DFT results

Within transition-state theory on rev-vdW-DF2//r²SCAN+rVV10, the reaction Si-H* + SiMe3(NMe2) → Si-NMe2* + SiHMe3 (SiMe3(NMe2) = (dimethylamino)trimethylsilane) on β-Si3N4(0001) with 6.0 Si-H and 6.0 NH per nm² (1.50 nm² cell, gas at 10 Pa) (remark: this method missed its lab check on sticking probabilities; with estimated vibrations) is found to have a lg(r$_{net}$ / s⁻¹) per site, competing pathways excluded, T = 150 °C of -23.9, a lg(r$_{net}$ / s⁻¹) per site, competing pathways excluded, T = 250 °C of -20.0, a lg(r$_{net}$ / s⁻¹) per site, competing pathways excluded, T = 350 °C of -17.3 and a lg(r$_{net}$ / s⁻¹) per site, competing pathways excluded, T = 450 °C of -15.3.

The reaction O-H* + Ru(tmm)(CO)3 → O-Ru(CO)3(tmm·H)* (Ru(tmm)(CO)3 = tricarbonyl(trimethylenemethane)ruthenium) at a full inhibitor layer of butyltrihydroxysilane (bound by Si(nBu)(OH)3 + H* → SiC4H11O2* + H2O; 2.8 per nm²), less one molecule per cell, on a-SiO$_2$ with a surface OH coverage of 4.1 per nm² (10 Pa gas pressure, 1.45 nm² cell) was studied in transition-state theory on HSE06-D3(BJ)//r²SCAN+rVV10 (remark: not checked against measurements; one patch of a glass that a learned potential made; the product can fall back, so it assumes a further step that takes 1 s; the slab has a lower form; with estimated vibrations), where its lg(r$_{net}$ / s⁻¹) per site, competing pathways excluded, T = 150 °C equals -9.7, its lg(r$_{net}$ / s⁻¹) per site, competing pathways excluded, T = 250 °C equals -10.6 and its lg(r$_{net}$ / s⁻¹) per site, competing pathways excluded, T = 350 °C equals -11.2.

Within transition-state theory on rev-vdW-DF2//r²SCAN+rVV10, the reaction [C4H7O2]* + HfCl4 → Cl* + [C4H7O2]HfCl3* at a full inhibitor layer of butanoic acid (bound by nPrCOOH → C4H7O2* + ½ H2; 6.3 per nm²), less one molecule per cell, on bare Ru(0001) (1.57 nm² cell, gas at 10 Pa) (remark: not checked against measurements; from a constrained structure, not a true saddle; the product can fall back, so it assumes a further step that takes 1 s; the top may be a constrained point on the way into the layer; with estimated vibrations) is found to have a lg(r$_{net}$ / s⁻¹) per site, competing pathways excluded, T = 150 °C of -20.2, a lg(r$_{net}$ / s⁻¹) per site, competing pathways excluded, T = 250 °C of -18.1 and a lg(r$_{net}$ / s⁻¹) per site, competing pathways excluded, T = 350 °C of -17.3.

Within transition-state theory on optB88-vdW//r²SCAN+rVV10, the reaction O-[C4H11Si]* + MoCl5 → O-MoCl4* + [C4H11Si]Cl at a full inhibitor layer of butylsilane (bound by SiH3(nBu) + H* → SiC4H11* + H2; 2.7 per nm²) on amorphous Al2O3 with 7.2 OH per nm² (1.11 nm² cell, gas at 10 Pa) (remark: not checked against measurements; an unconfirmed saddle; one patch of a glass that a learned potential made; the separated products may be too high; the slab has a lower form; with estimated vibrations) is found to have a lg(r$_{net}$ / s⁻¹) per site, competing pathways excluded, T = 250 °C of 2.0, a lg(r$_{net}$ / s⁻¹) per site, competing pathways excluded, T = 400 °C of 1.2 and a lg(r$_{net}$ / s⁻¹) per site, competing pathways excluded, T = 550 °C of 0.7.

The reaction Hf(NMe2)4 → C8H23HfN4* + H* (by C-H scission; Hf(NMe2)4 = tetrakis(dimethylamido)hafnium) at a full inhibitor layer of methanethiol (bound by MeSH → CH3S* + ½ H2; 8.1 per nm²), less one molecule per cell, on bare W(110) (1.48 nm² cell, gas at 10 Pa) was studied in transition-state theory on rev-vdW-DF2//r²SCAN+rVV10 (remark: not checked against measurements; a product has no bond to the surface, and might desorb; an unconfirmed saddle; the reference layer relaxed to a lower form; with estimated vibrations), where its lg(r$_{net}$ / s⁻¹) per site, competing pathways excluded, T = 150 °C equals -29.8, its lg(r$_{net}$ / s⁻¹) per site, competing pathways excluded, T = 250 °C equals -25.5 and its lg(r$_{net}$ / s⁻¹) per site, competing pathways excluded, T = 350 °C equals -22.4.

Within transition-state theory on HSE06-D3(BJ)//r²SCAN+rVV10, the reaction [C6H5S]* + Hf(NMe2)4 → NMe2* + [C6H5S]Hf(NMe2)3 (Hf(NMe2)4 = tetrakis(dimethylamido)hafnium) at a full inhibitor layer of benzenethiol (bound by PhSH + OH* → C6H5S* + H2O; 4.2 per nm²), less one molecule per cell, on amorphous HfO2 with 6.7 OH per nm² (1.19 nm² cell, gas at 10 Pa) (remark: not checked against measurements; from a constrained structure, not a true saddle; one patch of a glass that a learned potential made; the separated products may be too high; the true top may be higher; with estimated vibrations) is found to have a lg(r$_{net}$ / s⁻¹) per site, competing pathways excluded, T = 150 °C of 0.9, a lg(r$_{net}$ / s⁻¹) per site, competing pathways excluded, T = 250 °C of -0.4 and a lg(r$_{net}$ / s⁻¹) per site, competing pathways excluded, T = 350 °C of -1.3.